First-principles data

When CuCdLa2 in P4/mmm is calculated with hybrid DFT (HSE06), the bulk modulus is 46 GPa. When MgBe5S4Te2 in P3m1 is calculated with DFT (r2SCAN), the bulk modulus is 72 GPa. When L12 Cu3Ag in Pm-3m is calculated with DFT (PBEsol), the bulk modulus is 150 GPa. When Cr5Ta in P6/mmm is calculated with DFT (r2SCAN), the bulk modulus is 243 GPa. We ran DFT-LDA on Mg5S4Te in I-4m2 and found that its bulk modulus is 56 GPa. We ran SevenNet-l3i5+D3(BJ) (machine-learned potential) on MgGeN2 in Cm and found that its bulk modulus is 152 GPa. When ScYSeS in Cm is calculated with DFT (PBEsol), the bulk modulus is 95 GPa. When Pd2TaHf3 in P4mm is calculated with DFT (PBEsol), the bulk modulus is 157 GPa. We ran DFT-LDA on RaSnO3 in Pm-3m and found that its bulk modulus is 162 GPa. When GaAl2NP2 in P3m1 is calculated with PET-OMAD-S (machine-learned potential), the bulk modulus is 100 GPa. We ran N12 on BeCd3Se4 in I-42m and found that its bulk modulus is 56 GPa. When CaCdAg4S4 in C2/m is calculated with DFT-LDA, the bulk modulus is 91 GPa. We ran hybrid DFT (HSE06) on AlTi2Si in P4/mmm and found that its bulk modulus is 140 GPa. We ran MACE-MPA-0 (machine-learned potential) on Li2SrSiSSe3 in Cm and found that its bulk modulus is 42 GPa. We ran PET-OMAD-S (machine-learned potential) on Al2Ta3ZrC2 in P3m1 and found that its bulk modulus is 165 GPa. When InCu2Mg in Fm-3m is calculated with DFT (r2SCAN), the bulk modulus is 94 GPa. When SrZrAu2 in P4/mmm is calculated with PET-OMat-S (machine-learned potential), the bulk modulus is 64 GPa. When Ti3W2Ta4 in P-3m1 is calculated with EAM (force field), the bulk modulus is 164 GPa. When VSrO2 in C2/m is calculated with PET-OMat-S (machine-learned potential) (remark: doubtful), the bulk modulus is 110 GPa. We ran DFT (PBEsol) on ZnRuSrH6 in R3m and found that its bulk modulus is 51 GPa. We ran DFT (PBEsol) on CaMg2PAs in P3m1 and found that its bulk modulus is 57 GPa. When VHfCS in P-6m2 is calculated with PET-MAD-S 1.6 (machine-learned potential), the bulk modulus is 176 GPa. We ran SevenNet-l3i5 (machine-learned potential) on Zn3AgRh2 in P4/mmm and found that its bulk modulus is 135 GPa. When Sc6Sn2N in P-3m1 is calculated with MACE-MPA-0 (machine-learned potential), the bulk modulus is 69 GPa. When Hf2YB6 in P6/mmm is calculated with PET-OMat-S (machine-learned potential), the bulk modulus is 208 GPa. We ran DFT (PBEsol) on YSi2TaO8 in I-4m2 and found that its bulk modulus is 215 GPa. When V2ZrHfGe2 in I4mm is calculated with MACE-MPA-0 (machine-learned potential), the bulk modulus is 143 GPa. When GaRbPH in P63mc is calculated with PET-OMAD-S+D3(BJ) (machine-learned potential), the bulk modulus is 42 GPa. We ran hybrid DFT (HSE06) on PtRhCaO6 in P312 and found that its bulk modulus is 110 GPa. When K2Rb2SeS in Pmn21 is calculated with MACE-MPA-0 (machine-learned potential), the bulk modulus is 18 GPa. When Mo6TaTi in Amm2 is calculated with DFT (PBEsol), the bulk modulus is 250 GPa. We ran PET-OMat-S+D3(BJ) (machine-learned potential) on In2BAs2Sb in Imm2 and found that its bulk modulus is 63 GPa.